Compound & System & Method & Remark & ΔE$_{B}$(Zn 1s, initial state) with respect to the pristine-film Zn average [eV] & Zn 1s binding energy shift in the initial-state approximation, relative to the same atom without the defect [eV] \\
\hline
amorphous oxide with a metal composition of In:Ga:Zn = 2:1:1 & Zn atom (bonded to 4 O; 4.00 Å from the defect) at an O vacancy holding one H (charge -1; as H on metal; the missing O was bonded to 2 In and 2 Zn; nearest metals Zn at 1.5 Å, Zn at 2.1 Å, In at 2.5 Å, In at 2.5 Å and In at 2.9 Å) & r2SCAN meta-GGA & not checked against measurements; a learned potential made the glass; it may ionize in a larger cell; metals trap two of the electrons, and in HSE06 such forms are almost never as stable as charge +1; includes a lasting rearrangement of the glass; without the cell's charged background, about 0.2 eV higher per unit of positive charge; with the core hole its sign may differ & -0.16 & 0.10 \\
amorphous InGaZnO4 (cooled at 270 K/ps) & Zn atom (bonded to 4 O; 2.97 Å from the defect) at an O vacancy holding one H (charge -1; as H on metal; the missing O was bonded to 1 In and 2 Ga; nearest metals Ga at 1.7 Å, Ga at 1.8 Å, In at 2.5 Å, Ga at 3.4 Å and Zn at 3.4 Å) & r2SCAN meta-GGA & not checked against measurements; a learned potential made the glass; metals trap two of the electrons, and in HSE06 such forms are almost never as stable as charge +1; includes a lasting rearrangement of the glass; without the cell's charged background, about 0.2 eV higher per unit of positive charge; with the core hole its sign may differ & -0.23 & 0.04 \\
amorphous oxide with a metal composition of In:Ga:Zn = 5:1:6 & Zn atom (bonded to 4 O; 3.05 Å from the defect) at an O vacancy (charge +2; the missing O was bonded to 2 In and 1 Zn; nearest metals Zn at 2.1 Å, In at 2.4 Å, In at 2.4 Å, Zn at 3.0 Å and In at 3.3 Å) & r2SCAN meta-GGA & not checked against measurements; a learned potential made the glass; includes a lasting rearrangement of the glass; without the cell's charged background, about 0.2 eV higher per unit of positive charge; with the core hole its sign may differ & -0.13 & 0.06 \\
amorphous oxide with a metal composition of In:Ga:Zn = 2:1:2 & Zn atom (bonded to 4 O; 2.72 Å from the defect) at interstitial H (charge -1; as a hydroxyl; nearest metals Zn at 2.4 Å, In at 2.5 Å, Zn at 2.7 Å, Zn at 2.7 Å and In at 2.9 Å) & r2SCAN meta-GGA & not checked against measurements; a learned potential made the glass; metals trap two of the electrons, and in HSE06 such forms are almost never as stable as charge +1; includes a lasting rearrangement of the glass; without the cell's charged background, about 0.2 eV higher per unit of positive charge; with the core hole its sign may differ & -0.02 & 0.18 \\
amorphous gallium-zinc oxide (1:1 Ga:Zn) & Zn atom (neighbours O at 1.95, 2.07, 2.28 and 2.48 Å; H at 1.59 Å; nearest metal Zn at 3.13 Å; 1.59 Å from the defect) at interstitial H (charge -1; as H on metal; nearest metals Zn at 1.6 Å, Ga at 2.6 Å, Zn at 2.6 Å, Zn at 3.0 Å and Ga at 3.1 Å) & r2SCAN meta-GGA & not checked against measurements; a learned potential made the glass; usually not the lowest form at this charge; without the cell's charged background, about 0.2 eV higher per unit of positive charge; with the core hole its sign may differ & 0.01 & -0.29 \\
amorphous oxide with a metal composition of In:Ga:Zn = 1:1:4 & Zn atom (bonded to 4 O; 3.86 Å from the defect) at an O vacancy holding two H (charge 0; as two H on metals; the missing O was bonded to 1 In and 3 Zn; nearest metals Zn at 1.9 Å, Zn at 2.1 Å, Zn at 2.3 Å, In at 2.6 Å and Zn at 3.1 Å) & r2SCAN meta-GGA & not checked against measurements; a learned potential made the glass; with the core hole its sign may differ & -0.28 & 0.04 \\
amorphous indium-zinc oxide (1:3 In:Zn) & Zn atom (bonded to 4 O and 1 H; to 4 O without the defect; 1.90 Å from the defect) at interstitial H (charge -1; as H on metal; nearest metals Zn at 1.8 Å, Zn at 1.9 Å, In at 2.1 Å, Zn at 2.9 Å and Zn at 3.0 Å) & r2SCAN meta-GGA & not checked against measurements; a learned potential made the glass; usually not the lowest form at this charge; without the cell's charged background, about 0.2 eV higher per unit of positive charge; with the core hole its sign may differ & -0.01 & -0.06 \\
amorphous oxide with a metal composition of In:Ga:Zn = 4:2:3 & Zn atom (bonded to 5 O; 3.08 Å from the defect) at an O vacancy holding one H (charge +1; as H on metal; the missing O was bonded to 3 In and 1 Zn; nearest metals In at 2.1 Å, In at 2.3 Å, Zn at 2.4 Å, In at 2.7 Å and Zn at 3.1 Å) & r2SCAN meta-GGA & not checked against measurements; a learned potential made the glass; without the cell's charged background, about 0.2 eV higher per unit of positive charge; with the core hole its sign may differ & -0.24 & 0.06 \\
amorphous indium-zinc oxide (1:5 In:Zn) & Zn atom (bonded to 4 O; 3.65 Å from the defect) at an O vacancy (charge 0; the missing O was bonded to 1 In and 4 Zn; nearest metals Zn at 1.7 Å, Zn at 1.7 Å, In at 2.3 Å, Zn at 2.3 Å and Zn at 2.4 Å) & r2SCAN meta-GGA & not checked against measurements; a learned potential made the glass; it may ionize in a larger cell; with the core hole its sign may differ & -0.04 & -0.09 \\
amorphous indium-zinc oxide (1:1 In:Zn) & Zn atom (bonded to 4 O; 2.62 Å from the defect) (the higher in shift of 2 such) at interstitial H (charge +1; as a hydroxyl; nearest metals Zn at 2.5 Å, Zn at 2.6 Å, Zn at 2.6 Å, Zn at 2.7 Å and Zn at 2.7 Å) & r2SCAN meta-GGA & not checked against measurements; a learned potential made the glass; the structure isn't a minimum in HSE06; includes a lasting rearrangement of the glass; without the cell's charged background, about 0.2 eV higher per unit of positive charge; with the core hole its sign may differ & 0.42 & 0.23 \\
amorphous Ga-Zn oxide (Ga:Zn = 1:5) & Zn atom (bonded to 4 O; 3.62 Å from the defect) at an O vacancy (charge 0; the missing O was bonded to 1 Ga and 2 Zn; nearest metals Ga at 1.6 Å, Zn at 1.6 Å, Zn at 1.7 Å, Zn at 3.2 Å and Ga at 3.3 Å) & r2SCAN meta-GGA & not checked against measurements; a learned potential made the glass; with the core hole its sign may differ & -0.41 & -0.07 \\
amorphous oxide with a metal composition of In:Ga:Zn = 1:3:6 & Zn atom (bonded to 4 O; 3.16 Å from the defect) at an O vacancy (charge +2; the missing O was bonded to 1 In and 3 Zn; nearest metals Zn at 2.2 Å, In at 2.4 Å, Zn at 2.8 Å, Ga at 3.0 Å and Zn at 3.0 Å) & r2SCAN meta-GGA & not checked against measurements; a learned potential made the glass; without the cell's charged background, about 0.2 eV higher per unit of positive charge; with the core hole its sign may differ & 0.13 & -0.10 \\
amorphous oxide with a metal composition of In:Ga:Zn = 3:1:2 & Zn atom (bonded to 4 O; 2.89 Å from the defect) at interstitial H (charge -1; as a hydroxyl; nearest metals Zn at 2.4 Å, Zn at 2.4 Å, Zn at 2.6 Å, In at 2.6 Å and In at 2.7 Å) & r2SCAN meta-GGA & not checked against measurements; a learned potential made the glass; it may ionize in a larger cell; metals trap two of the electrons, and in HSE06 such forms are almost never as stable as charge +1; without the cell's charged background, about 0.2 eV higher per unit of positive charge; with the core hole its sign may differ & 0.74 & 0.07 \\